Formula & Symmetry & System & Method & Remark & Result \\
\hline
gaseous CuCl(NCMe) & - & NCMe: acetonitrile & PBE0-D3(BJ) & - & R(Cu-Cl), central atom-ligand 2.062 Å; R(Cu-N), central atom-ligand 1.811 Å; q_IAO of the central Cu 0.60 e; q(Cu) of the central atom from Bader analysis 0.61 e \\
Ti_5 on clean Si(100)-p(2×2) with buckled dimers & - & most stable configuration found, no reaction with the surface & rev-vdW-DF2 & the same calculation in r2SCAN+rVV10 missed its lab check; may include a change of the surface itself; an atom lies within the surface; a larger cell may hold a lower, longer shape; rests on an intact structure that is metastable against reacting with the surface; the flat form isn't level & adatom detachment energy (one atom, final state an isolated adatom) -0.35 eV \\
antipolar orthorhombic (Pbca) Hf0.5Zr0.5O2 with La on 6.25% of the cation sites and compensating vacancies on 1.56% of the O sites & - & clamped to the polar phase's (111) plane at -3% biaxial strain, in its own lowest orientation, one quasi-random Hf15Zr15La2O63 cell & DFT-LDA & not checked against measurements & relative energy (polar Pca2_1 film = 0) -2.3 meV per formula unit \\
amorphous In-Ga-Zn oxide (In:Ga:Zn = 4:2:3) & - & O atom (bonded to 2 In and 2 Zn; to 3 In and 1 Zn without the defect; 2.19 Å from the defect) at an O vacancy (charge +2; the missing O was bonded to 1 In, 1 Ga and 1 Zn; nearest metals Zn at 2.2 Å, In at 2.2 Å, Ga at 2.3 Å, Zn at 3.3 Å and In at 3.4 Å) & r2SCAN meta-GGA & not checked against measurements; a learned potential made the glass; without the cell's charged background, about 0.2 eV higher per unit of positive charge; with the core hole its sign may differ & initial-state ΔBE(O 1s) vs. the O mean in the defect-free film 0.61 eV; defect-induced initial-state shift in the O 1s binding energy of the same atom 0.27 eV \\
the reaction Ru(C2H5)Cp(CO)2* + O* → Ru(CH3CH)Cp(CO)2* + OH* on Ru(0001) & - & - & rev-vdW-DF2 & - & stretched C-H bond length in the TS geometry (bond breaking) 1.48 Å; r(H···O) of the newly forming bond in the transition structure 1.33 Å; modulus of the imaginary harmonic frequency of the transition structure on a rigid slab 1461 cm-1; q_ads(TS), net Bader charge -1.50 e; ΔZPE‡ (forward) -0.21 eV \\
O3 adsorbed on Ir(211) & - & - & RPBE//rev-vdW-DF2 & the same calculation in rev-vdW-DF2 missed its lab check; a stray imaginary mode, so a lower structure may lie near; some starts fell apart, so it may be short-lived & adsorption energy (negative values indicate binding) -2.93 eV; formation energy relative to H2O(g) and H2(g) 5.64 eV \\
clean Cu(111) surface & - & reaction HfCp(NMe2)3 → C11H22HfN3* + H* (by C-H scission; HfCp(NMe2)3 = (cyclopentadienyl)tris(dimethylamido)hafnium) at a full inhibitor layer of butyl(dimethylamino)dimethylsilane (bound by SiMe2(nBu)(NMe2) → SiC8H20N* + ½ H2; 1.3 per nm²), less one molecule per cell,, 1.48 nm² periodic slab, gas held at 10 Pa & transition-state theory on optB88-vdW//r2SCAN+rVV10 & not checked against measurements; assumes that the H is carried off; with estimated vibrations & log10 of the net turnover frequency in s⁻¹ at 150 °C, neglecting competing reactions 4.1; log10 of the net turnover frequency in s⁻¹ at 250 °C, neglecting competing reactions 3.9; log10 of the net turnover frequency in s⁻¹ at 350 °C, neglecting competing reactions 3.2 \\
bare r-TiO2(110) (r = rutile) & - & etch step *OH + *OH → *O + H2O(g) (H2O forming from OH and a neighbouring OH; once the site has reacted with 2 HF), A = 1.15 nm² per surface cell & r2SCAN+rVV10 & not checked against measurements; a better way to the gas may need less; sensitive to the slab's thickness & energy change on desorption of the gaseous product 1.70 eV \\
a single Au adatom on bare β-Mo2N(001) & - & - & RPBE & the same calculation in r2SCAN+rVV10 missed its lab check on metal adatoms & adatom adsorption energy, E_ads = E(slab+atom) − E(slab) − E(atom) -2.907 eV \\
gas-phase dissociation Si(iPr)Cl3 → SiCl3 + iPr & - & - & B2GP-PLYP-D3(BJ)//ωB97X-D3(BJ) & not checked against measurements & bond cleavage energy at 0 K 3.69 eV \\
bare W(110) & - & reaction [C4H10N]* + Hf(NMe2)4 → NMe2* + [C4H10N]Hf(NMe2)3 (Hf(NMe2)4 = tetrakis(dimethylamido)hafnium) at a full inhibitor layer of butylamine (bound by BuNH2 → C4H10N* + ½ H2; 6.1 per nm²), 1.48 nm² cell & optB88-vdW//r2SCAN+rVV10 & not checked against measurements; an inhibitor lifts off the surface, over an unknown barrier; from a constrained structure, not a true saddle & transition-state energy referenced to the reactants at infinite separation 7.31 eV; Ea from the adsorbed state 8.09 eV \\
a-InGaZnO (In:Ga:Zn = 2:1:2) & - & O atom (bonded to 1 In, 1 Ga and 1 Zn; 2.18 Å from the defect) at interstitial H (charge +1; as a hydroxyl; nearest metals Ga at 2.3 Å, Zn at 2.4 Å, Ga at 2.5 Å, Ga at 2.9 Å and In at 3.3 Å) & r2SCAN meta-GGA & not checked against measurements; a learned potential made the glass; includes a lasting rearrangement of the glass; without the cell's charged background, about 0.2 eV higher per unit of positive charge; with the core hole its sign may differ & initial-state ΔBE(O 1s) vs. the O mean in the defect-free film -0.29 eV; defect-induced initial-state shift in the O 1s binding energy of the same atom 0.04 eV \\
NiAl intermetallic & Pm-3m & defect pair formed by two off-centre C-on-Ni substitutionals, CsCl type structure, 108-site supercell, 3.43 Å apart, on lattice sites 2.86 Å apart, sharing no host neighbours, each C beside 1 Ni and 4 Al & RPBE on rescaled r2SCAN geometries & not checked against measurements; the lone C has another site of nearly the same energy; may include binding to the vacancy beside C & binding energy Eb (positive values indicate an attractive interaction) 0.329 eV \\
reaction Rh(Me-amd)(CO)2* + O* → Rh(Me-amd)(CO)* + CO2* on Rh(111) & - & Me-amd: N,N'-dimethylacetamidinate & harmonic transition-state theory on optB88-vdW//rev-vdW-DF2 & the same calculation in rev-vdW-DF2 missed its lab check on barriers; the saddle is only one stage's, and another may be higher; DFT didn't follow the whole path & log10 k_fwd (s⁻¹ per site, unit coverages) at 200 °C -2.7; log10 k_fwd (s⁻¹ per site, unit coverages) at 300 °C 0.2; log10 k_fwd (s⁻¹ per site, unit coverages) at 400 °C 2.2; log10 of the site-normalized backward rate constant in s⁻¹ at unit coverages, 300 °C 1.8 \\
a-InGaZnO (In:Ga:Zn = 1:3:6) & - & Zn atom (bonded to 4 O; 2.43 Å from the defect) at interstitial H (charge -1; as a hydroxyl; nearest metals Zn at 2.4 Å, Zn at 2.4 Å, Zn at 2.6 Å, Ga at 2.7 Å and Ga at 2.8 Å) & r2SCAN meta-GGA & such values missed their lab check; a learned potential made the glass; metals trap two of the electrons, and in HSE06 such forms are almost never as stable as charge +1; includes a lasting rearrangement of the glass & ⁶⁷Zn quadrupole coupling constant (C_Q) 24.5 MHz; EFG asymmetry parameter η 0.36 \\
Si–N bond cleavage by aqueous HF2⁻ in the silicon nitride cluster model Si(OH)3-N(SiH3)2 & - & 3 additional explicit H₂O, etchant at 1 mol L⁻¹, associative reaction path & ωB97M-V/SMD//B3LYP-D4 & this method missed its lab check & ΔG of the reactant complex vs. separated reactants (25 °C) 9.3 kJ mol⁻¹; Gibbs free energy of the first transition state (Si-F bond formation) relative to the separated reactants at 25 °C 49.0 kJ mol⁻¹; Gibbs energy change from the separated reactants to the first intermediate (adduct) at 25 °C 26.2 kJ mol⁻¹; relative Gibbs energy of TS2 (hydrogen transfer, 25 °C, separated reactants as zero) 66.1 kJ mol⁻¹; free energy of intermediate 2 (an adduct) with respect to the isolated reactants at 25 °C 18.4 kJ mol⁻¹; ΔG(separated reactants → Si-N cleavage TS3) at 25 °C 20.0 kJ mol⁻¹ \\
fluorine-terminated (101) surface of α-cristobalite SiO2 with 4.9 F atoms/nm² & - & O atom (bonded to O and Si of the surface) of adsorbed atomic O, at a coverage of 0.61/nm² & r2SCAN ΔSCF on r2SCAN+rVV10 geometries & its lab check passed, but had no case like this; a bond of the surface opens & O 1s initial-state shift vs. the substrate line 1.39 eV \\
gaseous IrBr3⁻ & - & anion of: iridium tribromide & ωB97M-V//ωB97X-D3(BJ) & a ground state's spin is unsure & ground-state 2S + 1 value 2 \\
F⁻ formation from gaseous C2F3 by electron-induced ion-pair dissociation, leaving C2F2⁺ & - & parent molecule: trifluorovinyl radical & ωB97M-V//ωB97X-D3(BJ) & not checked against measurements & thermochemical onset at 0 K 10.71 eV \\
Sc on the Al site at the 180° domain boundary on the (10-10) plane in wurtzite AlN & - & IDB* in the zigzag orientation, -2% equibiaxial strain transverse to the polarization, 0 charge state, 92 Å² of boundary per defect, propagation restricted to a planar wall & LDA on r2SCAN+rVV10 geometries & not checked against measurements & activation energy of the single wall step that crosses the defect, taken in the easier direction 3.721 eV; energy barrier for the DW to step through the point defect, hard direction of motion 3.784 eV; ΔE_barrier for the DW to pass the defect, overall, easier direction 3.770 eV; Ea for domain-wall motion past the defect (overall, hard direction) 3.787 eV; energy barrier for moving the defect-free domain wall over the same wall area 3.702 eV \\
P at the coincidence interface of Ir(111) with Ti-terminated TiN(111) & - & substituting on the most compressed Ir site, one solute atom per 1.02 nm², matched at 16:13 surface cells, rotated by 13.9°, TiN strained by 0.8% and 0.8% & r2SCAN meta-GGA & not checked against measurements; an idealized interface, with no sites tried inside the TiN & segregation energy from substitutional solution in bulk iridium (negative when the solute is bound) -0.34 eV \\
zinc oxide ZnO & - & Co_Zn, charge +1, spin 2, about Cs symmetry, nucleus: O with 4 Zn at 1.95 to 1.98 Å, 4.96 Å from the atom with the most spin, mean of 3 alike & r2SCAN on HSE06 geometries & - & quadrupolar coupling constant χ of oxygen-17 -0.41 MHz; atomic spin population (Voronoi partitioning) 0.006 electrons \\
strontium- and hafnium-codoped wurtzite AlN, with 4.17% and 4.17% of cation sites occupied, respectively & - & cell and ions relaxed to zero stress, one Al44Sr2Hf2N48 SQS cell, single ferroelectric domain & DFT (PBEsol) & the same calculation in r2SCAN+rVV10 missed its lab check & piezoelectric coefficient d33 8.3 pm/V; piezoelectric coefficient d31 -3.3 pm/V; piezoelectric coefficient d15 -3.8 pm/V; clamped-film piezoelectric coefficient d33,f along c 5.84 pm/V \\
bare TiN(100) slab & - & reaction RuCp2 → C10H9Ru* + H* (by C-H scission, on the surface's metal atoms; RuCp2 = bis(cyclopentadienyl)ruthenium) at a full inhibitor layer of butylphosphonic acid (bound by BuPO3H2 → PC4H10O3* + ½ H2; 5.6 per nm²), 1.78 nm² periodic slab, gas held at 10 Pa & transition-state theory on rev-vdW-DF2//r2SCAN+rVV10 & not checked against measurements; a surface atom is drawn up, over an unknown barrier; from a constrained structure, not a true saddle; its electronic state is in doubt; the final products' energy is unknown; with estimated vibrations & log10 of the net turnover frequency in s⁻¹ at 150 °C, neglecting competing reactions -126.3; log10 of the net turnover frequency in s⁻¹ at 250 °C, neglecting competing reactions -102.1; log10 of the net turnover frequency in s⁻¹ at 350 °C, neglecting competing reactions -85.6 \\